Compound	Symmetry	System	Functional	Remark	Surface energy [J m-2]	observed
Al3PAs2	Cmc21	(110) surface, 11.9 Å film	PBEsol	-	0.80	-
In2AlNP2(100)	Imm2	9.4-Å-thick slab	LAK	doubtful: it includes the strain energy of another functional's geometry	0.51	-
HfVO4(010)	P2/c	15.3-Å-thick slab	r2SCAN+D3(BJ)-ATM	doubtful: it includes the strain energy of another functional's geometry	1.17	-
In3BAs2Sb2(010)	Cm	10.5-Å-thick slab	PBEsol	-	0.44	-
ZrTi2Nb2N5(110)	I4mm	4.4-Å-thick slab	PET-OMAD-S (machine-learned potential)	-	1.18	-
Rh2O3(II)-type gallium oxide(100)	-	11.0-Å-thick slab	MACE-MPA-0 (machine-learned potential)	-	1.13	-
iron (Fe)	Fm-3m	(001) surface plane, 6.8-Å-thick slab	PET-OMat-S (machine-learned potential)	-	2.50	Fe (δ, Im-3m): mean surface energy 1.91 J/m² (at melting point, in argon, zero creep)
Y5PdCu4	P4/mmm	(110) surface, 9.7 Å film	PET-OMAD-S (machine-learned potential)	-	0.97	-
HfMo2N3(10-10)	P6_322	8.7-Å-thick slab	PBEsol	-	2.59	-
Nb5W4Al(101)	P4/mmm	9.5-Å-thick slab	HSE06	doubtful: it includes the strain energy of another functional's geometry	3.28	-
NiCu2Al2(010)	Cm	5.3-Å-thick slab	vdW-DF3-opt2	doubtful: it includes the strain energy of another functional's geometry	1.91	-
WTiC2	P31m	(10-10) surface, 14.8 Å film	HISS	doubtful: it includes the strain energy of another functional's geometry	1.59	-
platinum digermanide (PtGe2)	Fm-3m	(311) surface plane, 9.0-Å-thick slab	TM	doubtful: it includes the strain energy of another functional's geometry	1.11	-
Cu2InAlTe4	I-42m	(100) surface, 12.2 Å film	HSE06	-	0.51	-
Cs2TeI4(101)	I4/mmm	6.4-Å-thick slab	r2SCAN+D3(BJ)-ATM	-	0.11	-
BaMgAu2Ga(100)	I-4m2	4.4-Å-thick slab	r2SCAN+SOC	doubtful: it includes the strain energy of another functional's geometry	0.78	-
MoCr3Rh4(100)	I4/mmm	5.6-Å-thick slab	r2SCAN	not the ground state; doubtful: it includes the strain energy of another functional's geometry	2.40	-
ordered ZnS0.2Se0.4Te0.4(010)	Cm	8.2-Å-thick slab	PET-OMat-S (machine-learned potential)	-	0.24	-
La2CoCuO6(11-20)	R-3	10.9-Å-thick slab	r2SCAN	doubtful	1.00	-
ZrRh3Ge2(10-10)	P6_3/mmc	11.0-Å-thick slab	LDA	doubtful: it includes the strain energy of another functional's geometry	2.24	-
NiCu5	C2/m	(100) surface, 11.3 Å film	r2SCAN	-	1.83	-
Np2Se5(001)	P4_2/nmc	5.2-Å-thick slab	MACE-MPA-0 (machine-learned potential)	-	0.38	-
Co2NiCu2	I4mm	(110) surface, 3.5 Å film	EAM (force field)	-	1.86	-
Sc5Al3(110)	P4/mmm	6.6-Å-thick slab	HSE06	doubtful: it includes the strain energy of another functional's geometry	1.31	-
Zr3Se4(110)	C2/m	10.4-Å-thick slab	r2SCAN	-	0.78	-
SrPtZn(10-10)	P-62m	12.5-Å-thick slab	HSE06	doubtful: it includes the strain energy of another functional's geometry	0.80	-
Mg4ScRh5(110)	P4/mmm	6.6-Å-thick slab	LDA	doubtful: it includes the strain energy of another functional's geometry	2.05	-
sodium carbide (NaC)	Immm	(010) surface plane, 16.2-Å-thick slab	PBEsol	-	0.54	-
Sr2Sb2Te(101)	I4/mmm	4.2-Å-thick slab	HISS	doubtful: it includes the strain energy of another functional's geometry	0.33	-
TiNb2Zn6(10-10)	P6/mmm	6.3-Å-thick slab	WC	doubtful: it includes the strain energy of another functional's geometry	2.19	-
ordered NiGa0.8Al0.2(110)	P4/mmm	6.1-Å-thick slab	PBEsol	-	1.40	-
sodium nickel oxide (NaNiO2)	Pmmn	(010) surface plane, 4.5-Å-thick slab	r2SCAN+rVV10	-	0.67	-